First-principles data

Task: estimate the PBEsol result for TaNbO5 [Pmn21] (+3% biaxial strain in the (001) plane, other dimensions held).
Answer: energy relative to the unstrained cell 26.80 meV/atom and mean in-plane stress, positive in tension 9.627 GPa

Q: What does MACE-MPA-0 (machine-learned potential) give for the cesium rubidium fluoride Cs2RbF3 [I4/mmm] (under biaxial strain of +1.2% in the (110) plane)?
A: The energy relative to the unstrained cell is 1.058 meV/atom and the mean in-plane stress, positive in tension is 0.513 GPa.